First-principles data

Q: What does r²SCAN+rVV10 give for Pt3Se8Ta in C2/m (at 8 gigapascals)?
A: The mean density of states in a window of roughly ±0.4 eV centred on E_F is 0.318 states/eV per atom.

Task: estimate the GGA-PBEsol result for MoCo4Al5 in P4/mmm.
Answer: average volume per atom 12.0 Å^3/atom

Task: estimate the r²SCAN+D3(BJ) result for Hf2S3 in C2/m.
Answer: mean density of states in a window of roughly ±0.2 eV centred on E_F 0.391 states/eV per atom

Q: What does PET-OMAD-S+D3(BJ) (machine-learned potential) give for AuClS2 in C2221 (uniaxial strain ∥ [100]: +0.5%) (remark: doubtful: it relaxed to a cell whose proportions differ from the given one's by over 8%)?
A: The average volume per atom is 22.3 Å^3/atom.

Q: What does rSCAN give for D0a NbPt3?
A: The mean density of states in a window of roughly ±0.2 eV centred on E_F is 0.562 states/eV per atom.

Task: estimate the DFT-LDA result for Ti4CoPd in P4/mmm.
Answer: total magnetic moment per atom 0.00 μB/atom

Task: estimate the HSE06 hybrid DFT result for NbO8Sc2V in I-4m2.
Answer: calculated electronic band gap 4.64 eV

Q: What does MS0 give for FeNb2S6 in Cm (uniaxial ε_[010] = +1.6%, ε_⊥ = 0) (remark: doubtful)?
A: The hole conductivity effective mass (directional harmonic mean) is 2.007 m_0.

Q: What does HSE06 hybrid DFT give for MnSe4TiV in Cm (moments alternating up-down-up-down)?
A: The maximum site-projected spin moment is 4.237 Bohr magnetons.

Q: What does GGA-PBEsol give for CuMg3Si2Y3 in P-62m?
A: The elastic stiffness constant C33 is 113.1 GPa, the elastic stiffness constant C44 is 76.02 GPa, the ν_VRH is 0.211, the longitudinal wave velocity of the polycrystalline aggregate is 5.969 km/s, the shear sound speed (polycrystalline) is 3.612 km/s and the θ_D from the mean sound velocity is 433.3 K.

Q: What does PET-OMat-S (machine-learned potential) give for FeIr3 in Pm-3m?
A: The shear modulus (VRH average) is 160.1 GPa, the aggregate Young's modulus Y (VRH) is 353.7 GPa, the elastic stiffness constant C11 is 299.9 GPa, the elastic stiffness constant C12 is 73.70 GPa, the elastic stiffness constant C44 is 202.1 GPa and the ν_VRH is 0.105.

Q: What does GGA-PBEsol give for FeMoTi in Imma (lattice fixed to that of ScMoFe)?
A: The total magnetic moment per atom is 0.19 μB/atom.